{"formula": "clean (001)-oriented C54 TiSi2 surface", "case": "surface Ti atom (bonded to H and 7 Si, and to C and Ga of the adsorbate; level with the adsorbate-free surface's top heavy atom) beside reacted GaEt3 (split into C4H10Ga (on Si and Ti) and C2H5 (on Si and Ti)), at a coverage of 0.64/nm²", "xc": "PBEsol ΔSCF on r²SCAN+rVV10 geometries", "remark": "its lab check passed, but had no case like this; the thin slab distorts; the surface is metastable, as it has a lower form; other products may be lower", "titanium 2p3/2 core-electron binding energy shift (ΔCEBE) from the same level in the substrate [eV]": 0.45}
{"formula": "bare TiN(100)", "case": "surface Ti atom (bonded to 5 N, and to N of the adsorbate; 0.1 Å below the adsorbate-free surface's top heavy atom) beside reacted N2O (split into N2 (on Ti) and O (on Ti)), coverage 0.86 per nm²", "xc": "r²SCAN ΔSCF on r²SCAN+rVV10 geometries", "remark": "its lab check passed, but had no case like this; other products may be lower", "titanium 2p3/2 core-electron binding energy shift (ΔCEBE) from the same level in the substrate [eV]": 0.00, "Ti 2p3/2 CLS in the initial-state approximation, relative to the substrate peak [eV]": 0.03, "final-state term of ΔE_B(Ti 2p3/2) relative to the substrate peak [eV]": -0.03}